{"formula": "PtNa2Se2", "sg": "Cmc21", "xc": "r²SCAN shifted to the HSE06 gap", "calculated optical absorption onset relative to Eg [eV]": 0.63, "absorption threshold for vertical transitions at α = 10 μm⁻¹ [eV]": 2.66, "linear absorption coefficient (direct transitions, 589 nm) [per μm]": 0.00, "η_max of an ideal 0.5 μm thick solar cell (direct transitions only) [%]": 9.4}
{"formula": "C9H14AgN3O5", "sg": "P-1", "xc": "r²SCAN+rVV10 shifted to the HSE06 gap", "calculated optical absorption onset relative to Eg [eV]": 0.05, "absorption threshold for vertical transitions at α = 10 μm⁻¹ [eV]": 2.89, "linear absorption coefficient (direct transitions, 589 nm) [per μm]": 0.00, "η_max of an ideal 0.5 μm thick solar cell (direct transitions only) [%]": 11.6}
{"formula": "La3MgAlTe7", "sg": "P63", "xc": "r²SCAN+rVV10 shifted to the HSE06 gap", "calculated optical absorption onset relative to Eg [eV]": 0.35, "absorption threshold for vertical transitions at α = 10 μm⁻¹ [eV]": 2.64, "linear absorption coefficient (direct transitions, 589 nm) [per μm]": 0.00, "η_max of an ideal 0.5 μm thick solar cell (direct transitions only) [%]": 12.3}
{"formula": "Pu2K3SbTe6", "sg": "C2/m", "xc": "r²SCAN+rVV10 shifted to the HSE06 gap", "calculated optical absorption onset relative to Eg [eV]": 0.19, "absorption threshold for vertical transitions at α = 10 μm⁻¹ [eV]": 3.23, "linear absorption coefficient (direct transitions, 589 nm) [per μm]": 0.83, "η_max of an ideal 0.5 μm thick solar cell (direct transitions only) [%]": 18.1}